Calculated properties

Ag2CdSnTe3S (Cm) by HSE06 with spin–orbit coupling -> undoped conductivity over relaxation time (best conducting, 300 K) 1.9e-05 ×10¹⁸ per Ω m s, undoped conductivity over relaxation time (best conducting, 600 K) 0.013 ×10¹⁸ per Ω m s, undoped conductivity over relaxation time (best conducting, 900 K) 0.16 ×10¹⁸ per Ω m s, undoped conductivity over relaxation time (second, 300 K) 1.2e-05 ×10¹⁸ per Ω m s, undoped conductivity over relaxation time (second, 600 K) 0.0093 ×10¹⁸ per Ω m s, undoped conductivity over relaxation time (second, 900 K) 0.11 ×10¹⁸ per Ω m s
rhombohedral Bi2Se3 (R-3m), Se 3d5/2 core level by hybrid DFT (HSE06) -> binding energy from the valence band top 52.45 eV